Simulation summary

* elementary step CH3NHCHC* + * → CH2NHCHC* + H* on Ni(111): optB88-vdW//rev-vdW-DF2 (remark: the same calculation in rev-vdW-DF2 missed its lab check) activation barrier relative to the adsorbed reactant 0.83 eV
* reaction Mo(cyclo[CCHCHCHCHCH])(C6H6)* → Mo(C6H6)* + cyclo[CCHCHCHCHCH]* on Si-terminated hexagonal MoSi2(10-11): RPBE//rev-vdW-DF2 (remark: the top lies below the separated reactants or products) activation barrier relative to the adsorbed reactant -0.02 eV
* the reaction Rh(Cp)* → Rh(cyclo[CCHCHCHCH])* + H* on Si-terminated MnP-type RhSi(011) (axes b < a < c): optB88-vdW//rev-vdW-DF2 (remark: the same calculation in rev-vdW-DF2 missed its lab check; the barrier may be too low, as DFT didn't follow the whole path) activation barrier relative to the adsorbed reactant 1.70 eV
* the reaction CH3CCH* → CH3CC* + H* on Mo/N-terminated β-Mo2N(001): optB88-vdW//rev-vdW-DF2 (remark: the same calculation in rev-vdW-DF2 missed its lab check) activation barrier relative to the adsorbed reactant 0.44 eV, apparent activation barrier, referenced to the gas-phase reactant -2.24 eV
* the reaction Al(acac)(CH3)* → Al(acac)* + CH3* on Al/Sc-terminated Al3Sc(111), acac: acetylacetonate: RPBE//rev-vdW-DF2 activation barrier relative to the adsorbed reactant 0.64 eV
* elementary step SiH(CH3)3* + * → Si(CH3)3* + H* on Mo(110): rev-vdW-DF2 (remark: this method missed its lab check; the path may rise further; it probably has a faster way to split; only an estimate, as no saddle converged) activation barrier relative to the adsorbed reactant 0.17 eV, apparent activation barrier, referenced to the gas-phase reactant -0.25 eV
* reaction cyclo[C(CH2CH3)(Si)CHCHCHCH]* → (EtCp)* + Si* on Ru/Si-terminated CsCl-type RuSi(110): r2SCAN+rVV10//rev-vdW-DF2 (remark: the same calculation in rev-vdW-DF2 missed its lab check) activation barrier relative to the adsorbed reactant 0.69 eV
* reaction iPr-amd* → CH3CH(CH3)NC(CH2)NCH(CH3)CH3* + H* on Si-terminated NiSi2(111), iPr-amd: N,N'-diisopropylacetamidinate: r2SCAN+rVV10//rev-vdW-DF2 (remark: the same calculation in rev-vdW-DF2 missed its lab check) activation barrier relative to the adsorbed reactant 0.88 eV
* elementary step RuO(CH2CHCH2)* + * → Ru(CH2CHCH2)* + O* on Ru(0001): optB88-vdW//rev-vdW-DF2 (remark: the same calculation in rev-vdW-DF2 missed its lab check) activation barrier relative to the adsorbed reactant 0.25 eV
* AlF2* → AlF* + F* on the Al-terminated RuAl(100) surface: RPBE//rev-vdW-DF2 activation barrier relative to the adsorbed reactant 0.52 eV
* I transfer from Al(Me-amd)I* to the Al/Ir-terminated IrAl(110) surface to give Al(Me-amd)* and I*, Me-amd: N,N'-dimethylacetamidinate: rev-vdW-DF2 (remark: this method missed its lab check) activation barrier relative to the adsorbed reactant 0.10 eV
* elementary step CH3C(N)CH2O* + * → CH3C(N)CHO* + H* on Cu(111): rev-vdW-DF2 (remark: this method missed its lab check) activation barrier relative to the adsorbed reactant 0.95 eV
* dissociation of adsorbed Ta(NH3)Br3 to adsorbed TaBr3 and NH3 on N-terminated ε-TaN(10-11): optB88-vdW//rev-vdW-DF2 (remark: the same calculation in rev-vdW-DF2 missed its lab check) activation barrier relative to the adsorbed reactant 0.88 eV
* elementary step RhCl(PF3)* + * → Rh(PF3)* + Cl* on Rh(111): RPBE//rev-vdW-DF2 activation barrier relative to the adsorbed reactant 0.42 eV
* reaction Ni(Me-amd)* → Ni* + Me-amd* on Ni-terminated δ-Ni2Si(100) (axes b < a < c), Me-amd: N,N'-dimethylacetamidinate: rev-vdW-DF2 (remark: this method missed its lab check) activation barrier relative to the adsorbed reactant 0.40 eV
* elementary step BC* → C* + B* over the aluminum-terminated (110) facet of Al3Ta: optB88-vdW//rev-vdW-DF2 (remark: the same calculation in rev-vdW-DF2 missed its lab check) activation barrier relative to the adsorbed reactant 2.13 eV